DFT results

[SevenNet-l3i5+D3(BJ) (machine-learned potential)] W₂SSe₂Te (P3m1), P3m1 atomic arrangement with 17% mixed pairs (remark: doubtful: a label or description may not fit the structure that was computed): energy per atom referenced to the P3m1-ordered phase with 22% unlike pairs = 2.748 meV/atom